K2SrNb6Cl18 [R-3]; HSE06; calculated direct gap Eg^dir: 1.56 eV; calculated band gap in the presence of spin-orbit coupling: 1.55 eV
C13H8N2O5 [Fdd2]; HSE06; calculated direct gap Eg^dir: 3.53 eV; calculated band gap in the presence of spin-orbit coupling: 3.42 eV
HgFeF6 [P-1]; HSE06; calculated direct gap Eg^dir: 2.36 eV; calculated band gap in the presence of spin-orbit coupling: 2.17 eV
NiSO4 [Cmcm]; HSE06; calculated direct gap Eg^dir: 5.25 eV